We ran PBEsol on Rb$_2$LiRhBr$_6$ in P$\bar{3}$m1 (uniaxially strained by +3% along [11$\bar{2}$0]) and found that its energy relative to the unstrained cell is 1.617 meV/atom and its uniaxial stress, positive in tension is 0.551 GPa. We ran HSE06 on Pb$_2$AlNbO$_6$ in Fm$\bar{3}$m and found that its computed smallest direct gap is 3.760 eV. When Ba2InAlO5 in Imma is calculated with r2SCAN, the mean electronic relative permittivity is 3.769 and the long-wavelength refractive index (mean over directions) is 1.941. We ran r2SCAN on Ca$_3$Ga$_2$O$_6$ in I4/mmm (at a pressure of 6 GPa) and found that its static permittivity is 25. When KLi2P in R3m is calculated with PBEsol (remark: doubtful), the hole mass (harmonic mean over directions) is 0.588 m_e. When Sr$_2$SCl$_2$ in P$\bar{3}$m1 is calculated with HSE06+D3, the computed band gap is 4.9 eV. When LaInS$_2$ in Pmma is calculated with r²SCAN+SOC, the density of states within about 0.2 eV of the Fermi level is 0.329 states/eV per atom. When YSc$_4$InN$_6$ in P3m1 is calculated with PBEsol (remark: doubtful), the mean electronic relative permittivity is 10.92, the mean lattice thermal conductivity at 300 K is 10.48 W/(m K), the lattice thermal conductivity across the c axis at 300 K is 12.31 W/(m K), the lattice thermal conductivity along the c axis at 300 K is 6.833 W/(m K), the mean lattice thermal conductivity at 300 K with a single isotope of each element is 10.49 W/(m K) and the long-wavelength refractive index (mean over directions) is 3.304. When Hf3NbC4 in Cmmm is calculated with HSE06, the volume is 12 Å³ per atom. We ran PET-MAD-S 1.6 (machine-learned potential) on LaScP$_2$ in P4/mmm and found that its volume is 24 Å³ per atom. When InSnAs in F$\bar{4}$3m is calculated with PBEsol+D3(BJ), the lowest optical phonon at the zone centre (negative if imaginary) is 66.11 cm⁻¹. When HfRu$_3$N$_4$ in Pm$\bar{3}$m is calculated with PBEsol, the net moment is 0.3 μB per atom. When Zn4S3Te in P3m1 is calculated with r2SCAN, the energy of formation is -0.8 eV per atom. We ran WC on VPt in Pm$\bar{3}$m (fixed VRu cell) and found that its net moment is 0.7 μB per atom. We ran LDA on In$_3$Al$_2$P$_4$Sb in R3m (under biaxial strain of +4.5% in the (0001) plane, other dimensions fixed) and found that its density of states within about 0.2 eV of the Fermi level is 0.035 states/eV per atom. When MAX-phase Zr$_2$InN (uniaxially strained by +1.5% along [0001]) is calculated with r²SCAN+SOC, the volume is 18 Å³ per atom. When CaMnSi$_2$O$_6$ in R$\bar{3}$ (uniaxially strained by -3% along [11$\bar{2}$0]) is calculated with HSE06, the computed band gap is 3.3 eV. When MoNiAl$_2$ in P4mm is calculated with PET-OMat-S (machine-learned potential) (remark: without LO-TO splitting), the top optical phonon is 299 cm⁻¹. We ran MACE-MPA-0 (machine-learned potential) on ordered Sn$_{0.5}$Ge$_{0.25}$Si$_{0.25}$ in P$\bar{4}$m2 (remark: without LO-TO splitting) and found that its top optical phonon is 295 cm⁻¹. When TiPtTe4 in P-3m1 is calculated with r²SCAN+D3(BJ), the volume is 26 Å³ per atom. When KLi$_6$AsO$_6$ in R$\bar{3}$m is calculated with PBEsol, the static permittivity is 9. When ScTiZr$_6$Cu$_4$ in I4mm (biaxially strained by -2.4% in the (001) plane) is calculated with PBEsol, the density of states within about 0.4 eV of the Fermi level is 0.746 states/eV per atom, the energy relative to the unstrained cell is 7.949 meV/atom and the mean in-plane stress, positive in tension is -2.801 GPa. We ran r2SCAN on Ruddlesden-Popper Sr2TiO4 in I4/mmm and found that its highest zone-centre vibration of the computed cell is 822.2 cm⁻¹. We ran LDA on CoIrNi2Cu8 in I4/mmm and found that its computed band gap is 0.0 eV. We ran PBEsol on InGa$_3$P$_2$Sb$_2$ in R3m (shear strain of +1.5% between the [11$\bar{2}$0] and [1$\bar{1}$00] directions) and found that its energy relative to the unstrained cell is 0.617 meV/atom and its shear stress is 0.516 GPa. We ran SCAN on TaNbAsP in Pmm2 and found that its density of states within about 0.2 eV of the Fermi level is 0.093 states/eV per atom. We ran AM05 on vacancy-ordered double perovskite Cs$_2$PtBr$_6$ in Fm$\bar{3}$m and found that its volume is 33 Å³ per atom. We ran r2SCAN on ScAgHfS$_4$ in Imma and found that its mean electron mass is 0.35 electron masses. When AgSbSn2 in P4/mmm is calculated with r²SCAN+SOC, the energy of formation is 0.3 eV per atom. We ran optB88-vdW on L12 Pt$_3$Pb and found that its energy of formation is -0.1 eV per atom. We ran SCAN0 on Sr$_2$AlAsO$_6$ in Fm$\bar{3}$m and found that its computed smallest direct gap is 4.774 eV. We ran PET-OMat-S+D3(BJ) (machine-learned potential) on Na$_4$Ag$_2$Br$_5$Cl in Cmmm and found that its volume is 24 Å³ per atom.